{"compound": "an O vacancy holding one H in amorphous In-Si oxide (In:Si = 14:1)", "system": "Fermi level at the conduction band minimum, against ½O2 and ½H2", "method": "HSE06 (relaxed in HSE06)", "remark": "a learned potential made the glass; not checked against measurements; some of its traps are shallow in r2SCAN, and may ionise in a larger cell; at some sites another trap is over 1 eV lower", "standard deviation over sites of the formation energy (charge -1) [eV]": 1.07}
{"compound": "pre-reactive complex of the abstraction Ti(CH3)Cl3 + CH3 → Ti(CH2)Cl3 + CH4 in the gas phase", "system": "2S+1 = 2", "method": "ωB97M-V//ωB97X-D3(BJ)", "remark": "not checked against measurements", "enthalpy at 298 K relative to the separated reactants [kJ/mol]": -3.2}